Q: What does r2SCAN+rVV10//rev-vdW-DF2 give for AlCl₂I adsorbed on the Al/Sc-terminated Al₃Sc(111) surface (remark: the same calculation in rev-vdW-DF2 missed its lab check; some starts fell apart, so it may be short-lived)?
A: The adsorption energy (negative if bound) is -2.24 eV and the formation energy (against Al(s), HCl(g), HI(g) and H2(g)) is -5.26 eV.

Q: What does r2SCAN ΔSCF on r2SCAN+rVV10 geometries give for an N atom (in a molecule with no bond to the surface; bonded to 3 C; accepting an H bond from O) of intact adsorbed NMe3 on α-cristobalite SiO₂(101) slab with single (Q3) silanols at a coverage of 4.9 nm⁻² (surface coverage 0.61 nm⁻²) (remark: not checked against measurements)?
A: The core-level N 1s binding-energy shift (relative to N bonded to 3 C in gaseous NMe3) is 0.86 eV, the initial-state part of the N 1s shift (relative to N bonded to 3 C in gaseous NMe3) is 1.71 eV and the final-state (screening) part of the N 1s shift (relative to N bonded to 3 C in gaseous NMe3) is -0.85 eV.